| compound | symmetry | functional | phonon-limited resistivity at 77 K from the Ziman formula (r2SCAN, including any spin-orbit correction) [μΩ-cm] |
|---|---|---|---|
| Pd5Hf | Cmmm | the Boltzmann equation for a metal (r2SCAN, scaled by Ziman's formula, with PBEsol's spin-orbit correction) | 1.17 |